{"compound": "Gd₂GeMn₂Si₅", "space_group": "Amm2", "method": "PBEsol", "frequency of the lowest Γ-point optical mode (negative values denote imaginary frequencies) [1/cm]": 90.00}
{"compound": "Hf-Nb compound HfNb₄", "space_group": "C2/m", "method": "r2SCAN", "frequency of the lowest Γ-point optical mode (negative values denote imaginary frequencies) [1/cm]": 52.08}
{"compound": "ordered K₀.₂Na₀.₈I", "space_group": "R3̄m", "method": "r2SCAN", "frequency of the lowest Γ-point optical mode (negative values denote imaginary frequencies) [1/cm]": 29.37}
{"compound": "lanthanum indium iron oxide La₂InFeO₆", "space_group": "R3̄", "method": "r2SCAN", "remark": "not the ground state", "frequency of the lowest Γ-point optical mode (negative values denote imaginary frequencies) [1/cm]": 19.81}
{"compound": "zinc manganese phosphide ZnMnP", "space_group": "P4/nmm", "method": "PBEsol", "remark": "doubtful: it relaxed to a cell whose proportions differ from the given one's by over 8%", "frequency of the lowest Γ-point optical mode (negative values denote imaginary frequencies) [1/cm]": 106.8}
{"compound": "Ti-Pt-Cu compound TiPtCu", "space_group": "P6̄m2", "method": "PET-OMAD-S (machine-learned potential)", "frequency of the lowest Γ-point optical mode (negative values denote imaginary frequencies) [1/cm]": 59.06}
{"compound": "dihafnium sulfide", "space_group": "P6₃/mmc", "system": "+1.5% biaxial strain parallel to (0001), zero out-of-plane strain", "method": "HSE06", "frequency of the lowest Γ-point optical mode (negative values denote imaginary frequencies) [1/cm]": 78.90}
{"compound": "Ba₂FN₂", "space_group": "C2/c", "system": "(001) plane strained biaxially by -1%", "method": "PBEsol", "frequency of the lowest Γ-point optical mode (negative values denote imaginary frequencies) [1/cm]": 68.70}
{"compound": "KRbLaYTe4", "space_group": "P2/m", "system": "-1.6% biaxial strain in the (001) plane", "method": "SOGGA", "frequency of the lowest Γ-point optical mode (negative values denote imaginary frequencies) [1/cm]": 43.69}
{"compound": "C₄PbSi₄Sn", "space_group": "P3m1", "system": "constrained to the GeSi₄C₄Sn lattice", "method": "r2SCAN", "frequency of the lowest Γ-point optical mode (negative values denote imaginary frequencies) [1/cm]": -51.36}
{"compound": "LaHfNbO6", "space_group": "P-31c", "system": "+1% biaxial strain in the (0001) plane, other dimensions held", "method": "PBEsol", "frequency of the lowest Γ-point optical mode (negative values denote imaginary frequencies) [1/cm]": 65.05, "orientationally averaged electronic relative permittivity ε_r,∞": 4.716, "zero-frequency electronic refractive index (directional average)": 2.172, "n_e − n_o": -0.213}
{"compound": "Bi₂GeSe₄", "space_group": "R3̄m", "system": "at 1 GPa", "method": "r2SCAN+rVV10", "frequency of the lowest Γ-point optical mode (negative values denote imaginary frequencies) [1/cm]": 32.95}